With r2SCAN-D4//rev-vdW-DF2, we obtain for the sublimation 1/2 Al2(C6H14NO)2(Me)4(s) → AlC8H20NO(g) (C6H14NO has SMILES CNCC(C)(C)C[O-]) (molecular crystal, space group P21/c, 2 formula units per primitive cell) (remark: the same calculation in rev-vdW-DF2 missed its lab check on differences between like compounds) a static sublimation energy without vibrational contributions of 129.4 kJ/mol and an enthalpy of sublimation at 298 K, estimated as the static sublimation energy minus 2RT of 124.4 kJ/mol.